First-principles data

| Compound | Case | Theory | Density ρ [g/cm^3] | Effective polar phonon frequency perpendicular to c [cm-1] | Effective polar phonon frequency parallel to c [cm-1] |
|---|---|---|---|---|---|
| Zn-Si co-doped wurtzite GaN with 25% Zn and 25% Si on the cation sites | cell and ions relaxed to zero stress, single Ga24Zn12Si12N48 SQS cell | r²SCAN+rVV10 | 5.534 | 553 | 546 |